a shorted capacitor of polar (Pca21) Hf0.5Zr0.5O2 (001) between Ta-ended TaN(111) electrodes, 8 cation planes thick, ordered alloy, rock-salt TaN strained to fit the film, abrupt single-domain model, polarization counted from cubic fluorite, with 1/2 O added and 1/2 H added for each outermost cation at its top interface, polarized toward the top interface, at the interface that the polarization points toward by r2SCAN+rVV10 (remark: not checked against measurements; an electrode reconstructed) -> distance between the film's outermost cation plane and the first electrode plane 2.77 Å, first-layer buckling of the electrode 0.49 Å, areal Bader charge density of the nearer half of the electrode 5.93 e/nm², average net Bader charge of the outermost H in the film -0.57 e, average net Bader charge of the outermost O in the film -1.30 e, Δz<sub>max</sub> of the film's H beyond its outermost cations 2.13 Å
a shorted capacitor of polar (Pca21) Hf0.5Zr0.5O2 (111) between Ru(0001) electrodes, 6 cation planes thick, ordered alloy, hcp Ru strained to fit the film, abrupt single-domain model, polarization counted from cubic fluorite, with Mg in place of all the outermost cations and 1 O removed for each outermost cation at its top interface, polarized away from the top interface, at the interface that the polarization points toward by r2SCAN+rVV10 (remark: not checked against measurements) -> distance between the film's outermost cation plane and the first electrode plane 2.84 Å, first-layer buckling of the electrode 0.15 Å, areal Bader charge density of the nearer half of the electrode -0.49 e/nm², average net Bader charge of the outermost O in the film -1.28 e, Δz<sub>max</sub> of the film's O beyond its outermost cations 0.83 Å
a shorted capacitor of wurtzite Al0.67Sc0.33N (0001) between Ti-ended TiN(111) electrodes, 8 cation planes thick, ordered alloy with zigzag chains of the rarer cation, rock-salt TiN strained to fit the film, abrupt single-domain model, with Ta in place of the metal of the electrode's first plane at its top interface, polarized toward the top interface, at the interface that the polarization points toward by r2SCAN+rVV10 (remark: not checked against measurements; the electrode is strained by up to 5.6%) -> distance between the film's outermost cation plane and the first electrode plane 2.68 Å, first-layer buckling of the electrode 0.23 Å, areal Bader charge density of the nearer half of the electrode -3.01 e/nm², average net Bader charge of the outermost N in the film -2.22 e, Δz<sub>max</sub> of the film's N beyond its outermost cations -0.52 Å
shorted capacitor of polar (Pca21) Hf0.5Zr0.5O2 (001) on Ti-ended TiN(111) and under Ir(111), 8 cation planes thick, ordered alloy, rock-salt TiN and fcc Ir strained to fit the film, abrupt single-domain model, polarization counted from cubic fluorite, polarized toward the top interface, at the interface that the polarization points toward by r2SCAN+rVV10 (remark: not checked against measurements; the top electrode is strained by up to 6.9%) -> distance between the film's outermost cation plane and the first electrode plane 2.34 Å, first-layer buckling of the electrode 0.09 Å, areal Bader charge density of the nearer half of the electrode -2.42 e/nm², average net Bader charge of the outermost O in the film -1.18 e, Δz<sub>max</sub> of the film's O beyond its outermost cations 0.23 Å
shorted FeCAP made of (001)-oriented Pca21 ZrO<sub>2</sub> and (111)-oriented, titanium-terminated TiN electrodes, 8 cation planes thick, rock-salt TiN strained to fit the film, abrupt single-domain model, polarization counted from cubic fluorite, with 1/2 O removed and 1/2 N added for each outermost cation at its top interface, polarized away from the top interface, at the interface that the polarization points away from by r2SCAN+rVV10 (remark: not checked against measurements) -> distance between the film's outermost cation plane and the first electrode plane 2.77 Å, first-layer buckling of the electrode 0.14 Å, areal Bader charge density of the nearer half of the electrode 6.67 e/nm², average net Bader charge of the outermost N in the film -1.79 e, average net Bader charge of the outermost O in the film -1.39 e, Δz<sub>max</sub> of the film's N beyond its outermost cations 1.51 Å
short-circuited Ru(0001)/HfO<sub>2</sub>(111)/Ru(0001) capacitor with a polar Pca2_1 film, 10 cation planes thick, hcp Ru strained to fit the film, abrupt single-domain model, polarization counted from cubic fluorite, at the interface that the polarization points away from by r2SCAN+rVV10 (remark: not checked against measurements) -> distance between the film's outermost cation plane and the first electrode plane 2.90 Å, first-layer buckling of the electrode 0.14 Å, areal Bader charge density of the nearer half of the electrode 1.28 e/nm², average net Bader charge of the outermost O in the film -1.24 e, Δz<sub>max</sub> of the film's O beyond its outermost cations 0.98 Å
(0001)-oriented wurtzite Al<sub>0.86</sub>Sc<sub>0.14</sub>N between shorted (111)-oriented nickel electrodes, thickness 8 cation planes, ordered alloy with the minority cation in zigzag chains, fcc Ni at the film's in-plane lattice, abrupt-interface single-domain model, at the interface carrying the positive bound charge (P pointing toward it) by r2SCAN+rVV10 (remark: not checked against measurements) -> distance between the film's outermost cation plane and the first electrode plane 2.31 Å, first-layer buckling of the electrode 0.30 Å, areal Bader charge density of the nearer half of the electrode -5.37 e/nm², mean magnetic moment in the electrode's first plane 0.54 μB, average net Bader charge of the outermost N in the film -2.29 e, Δz<sub>max</sub> of the film's N beyond its outermost cations -0.55 Å
a shorted capacitor of polar (Pca21) Hf0.5Zr0.5O2 (111) between Re(0001) electrodes, 6 cation planes thick, ordered alloy, hcp Re strained to fit the film, abrupt single-domain model, polarization counted from cubic fluorite, at the interface that the polarization points away from by r2SCAN+rVV10 (remark: not checked against measurements) -> distance between the film's outermost cation plane and the first electrode plane 2.96 Å, first-layer buckling of the electrode 0.22 Å, areal Bader charge density of the nearer half of the electrode 1.58 e/nm², average net Bader charge of the outermost O in the film -1.26 e, Δz<sub>max</sub> of the film's O beyond its outermost cations 0.96 Å
(0001)-oriented wurtzite Zn<sub>0.67</sub>Mg<sub>0.33</sub>O between shorted (110)-oriented tungsten electrodes, 8 cation planes thick, ordered alloy with zigzag chains of the rarer cation, bcc W strained to fit the film, single domain, at the interface that the polarization points toward by r2SCAN+rVV10 (remark: not checked against measurements; the electrode is strained by up to 5.7%; an interface reacted; the film reconstructed here) -> distance between the film's outermost cation plane and the first electrode plane 2.56 Å, first-layer buckling of the electrode 0.15 Å, areal Bader charge density of the nearer half of the electrode 0.24 e/nm², average net Bader charge of the outermost O in the film -1.39 e, Δz<sub>max</sub> of the film's O beyond its outermost cations 1.31 Å
MIM capacitor of t-phase (P42/nmc) HfO<sub>2</sub> (100) with its Ta-terminated TaN(111) top and bottom electrodes shorted, 8 cation planes thick, clamped to the polar phase's lattice, pseudocubic indices, fourfold axis in the plane along the polar phase's long axis, rock-salt TaN strained to fit the film, abrupt single-domain model, at the wider of its two interfaces by r2SCAN+rVV10 (remark: not checked against measurements; an electrode reconstructed; the film reconstructed here) -> distance between the film's outermost cation plane and the first electrode plane 2.67 Å, first-layer buckling of the electrode 0.21 Å, areal Bader charge density of the nearer half of the electrode 4.67 e/nm², average net Bader charge of the outermost O in the film -1.34 e, Δz<sub>max</sub> of the film's O beyond its outermost cations 1.47 Å
a shorted capacitor of polar (Pca21) Hf0.5Zr0.5O2 (001) between Ti-ended TiN(111) electrodes, 8 cation planes thick, ordered alloy, rock-salt TiN strained to fit the film, abrupt single-domain model, polarization counted from cubic fluorite, with Y in place of all the outermost cations and 1/2 O removed for each outermost cation at its top interface, polarized toward the top interface, at the interface that the polarization points away from by r2SCAN+rVV10 (remark: not checked against measurements) -> distance between the film's outermost cation plane and the first electrode plane 2.77 Å, first-layer buckling of the electrode 0.17 Å, areal Bader charge density of the nearer half of the electrode 6.11 e/nm², average net Bader charge of the outermost O in the film -1.40 e, Δz<sub>max</sub> of the film's O beyond its outermost cations 1.67 Å